First-principles data

KHI2 (space group R-3m, No. 166); RPA@r2SCAN; ΔH_f -0.89 eV atom⁻¹
ordered Sc3Al0.5Ga0.5Si2 (space group C2/m, No. 12); PET-OMAD-S (machine-learned potential); volume per atom 18.3 A^3/atom
PtCo3Ru2V2 (space group Fmmm, No. 69); DFT-r2SCAN; volume per atom 12.2 A^3/atom
GaBrI2 (space group C2/m, No. 12); rVV10; electron band mass 0.41 mₑ
PdPtSi4 (space group P4/mmm, No. 123); DFT-HSE06; lowest Γ-point phonon frequency excluding acoustic modes (imaginary reported as negative) 72.94 cm⁻¹
zinc-blende BeS (space group F-43m), -1% uniaxial strain along [110]; DFT (LDA); volume per atom 13.8 A^3/atom
ZnAgTi4 (space group P4/mmm, No. 123); DFT-r2SCAN; electron-phonon resistivity at 300 K 48.9 μΩ-cm
GaAlBaTe4 (space group P-42m, No. 111); DFT-PBEsol (remark: doubtful); orientationally averaged electronic relative permittivity ε_r,∞ 8.257; direction-averaged n(0) 2.873
ordered Na0.5Li0.5TaS2 (space group P-3m1, No. 164); DFT-r2SCAN; lowest Γ-point phonon frequency excluding acoustic modes (imaginary reported as negative) 45.66 cm⁻¹
zinc titanium nitride (ZnTiN2) (space group I-42d, No. 122); PET-OMat-S (machine-learned potential); volume per atom 12.3 A^3/atom
AlCo2Si (space group Fm-3m, No. 225), +0.8% biaxial strain in the (110) plane; DFT-r2SCAN (remark: without LO-TO splitting); highest optical phonon frequency at Γ 378 cm⁻¹
ordered Cd0.75Zn0.25Pt (space group I4/mmm, No. 139); PET-OMAD-S (machine-learned potential); volume per atom 16.0 A^3/atom
titanium disulfide (TiS2) (space group R3m, No. 160), on the lattice of TiSe2; LDA (VWN); density of states N(E) averaged over approximately E_F ± 0.2 eV 0.984 states/eV per atom; average Fermi velocity 1.109 10⁵ m/s
ZnW2Si3 (space group P4mm, No. 99); DFT-PBEsol; lowest Γ-point phonon frequency excluding acoustic modes (imaginary reported as negative) 125.8 cm⁻¹; phonon-limited in-plane resistivity ρ_ab at 300 K 79.66 μΩ-cm; 300 K lattice-scattering resistivity along c 118.5 μΩ-cm; electron-phonon interaction constant lambda 1.063; conduction-electron mean free path at 300 K 1.564 nm
Ni8AgAu (space group P2/m); SevenNet-l3i5 (machine-learned potential) (remark: without LO-TO splitting); highest optical phonon frequency at Γ 295 cm⁻¹
4H-Ge (space group P63/mmc), +2.4% biaxial strain in the (11-20) plane; DFT-PBEsol (remark: without LO-TO splitting); highest optical phonon frequency at Γ 273 cm⁻¹ [experimental value: unstrained Ge (diamond, Fd-3m): highest zone-centre phonon 300.7 cm⁻¹ (single crystal, 298 K, Raman scattering)]
ScK2SbTe3S (space group Pm, No. 6); DFT-PBEsol; lowest Γ-point phonon frequency excluding acoustic modes (imaginary reported as negative) 45.56 cm⁻¹; orientationally averaged electronic relative permittivity ε_r,∞ 9.701; direction-averaged n(0) 3.115
InMg2Sr (space group F-43m, No. 216); HISS; polycrystalline shear modulus in the Voigt-Reuss-Hill approximation 19.17 GPa; aggregate Young's modulus Y (VRH) 48.09 GPa; elastic stiffness c11 48.86 GPa; elastic stiffness c12 24.58 GPa; elastic stiffness c44 26.03 GPa; Poisson's ratio ν_H in the Hill approximation 0.255
IrZrLiGe (space group F-43m, No. 216); DFT-PBEsol; elastic stiffness c44 105.1 GPa; Poisson's ratio ν_H in the Hill approximation 0.299; longitudinal wave velocity of the polycrystalline aggregate 5.111 km s⁻¹; speed of sound (shear waves, polycrystal) 2.735 km s⁻¹; Debye temperature from elastic constants 368.7 K
CGe2Si5 (space group P3m1, No. 156); DFT-r2SCAN; volume per atom 18.5 A^3/atom
ordered Mg0.25Zn0.75Se (space group P3m1, No. 156); PET-OMat-S (machine-learned potential); lowest Γ-point phonon frequency excluding acoustic modes (imaginary reported as negative) 40.52 cm⁻¹; direction-averaged lattice contribution to the thermal conductivity at 300 K 10.34 W/(m·K); lattice thermal conductivity perpendicular to the c axis at 300 K 11.29 W/(m·K); c-axis phonon thermal conductivity κ_ph at T = 300 K 8.440 W/(m·K); isotopically pure lattice thermal conductivity κ_pure at 300 K, averaged over x, y and z 10.82 W/(m·K)
trigonal selenium, +1.5% biaxial strain in the (0001) plane; r2SCAN+D3(BJ); lattice constant a 4.381 Å; c-axis length 4.990 Å; density 4.743 g/cm^3; mean distance to the closest neighbouring atom 2.379 Å; shortest Se–neighbor distance in the first coordination shell 2.379 Å; maximum distance from Se to its first-shell neighbors 2.379 Å [experimental value: unstrained Se (gray hexagonal, P3121): a = 4.366, c = 4.954 Å; unstrained Se (hexagonal (metallic), P3121): density 4.79 g/cm³]
NbMo2 (space group Cmme); DFT-PBEsol; longitudinal wave velocity of the polycrystalline aggregate 6.170 km s⁻¹; speed of sound (shear waves, polycrystal) 3.164 km s⁻¹; Debye temperature from elastic constants 418.8 K
Al3PAsSb (space group Imm2); rSCAN; hole effective mass (harmonic mean over directions) 0.268 mₑ